{"compound": "bare TiN(100) surface", "system": "surface Ti atom (bonded to 5 N, and to Cl of the adsorbate; 0.1 Å below the adsorbate-free surface's top heavy atom; one of 4 alike) beside intact adsorbed HfCl4, coverage 0.86 × 10¹⁴ cm⁻²", "method": "RPBE ΔSCF on r²SCAN+rVV10 geometries", "remark": "its lab check passed, but had no case like this", "binding energy offset of the titanium 2p3/2 photoemission peak from the substrate's own peak [eV]": 0.02}
{"compound": "pristine C54 TiSi2(001)", "system": "surface Ti atom (bonded to 8 Si, and to O of the adsorbate; level with the adsorbate-free surface's top heavy atom; one of 2 alike) beside intact adsorbed HCOOH, coverage 0.64 × 10¹⁴ cm⁻²", "method": "PBEsol ΔSCF on r²SCAN+rVV10 geometries", "remark": "its lab check passed, but had no case like this; the thin slab distorts; the surface is metastable, as it has a lower form", "binding energy offset of the titanium 2p3/2 photoemission peak from the substrate's own peak [eV]": 0.51}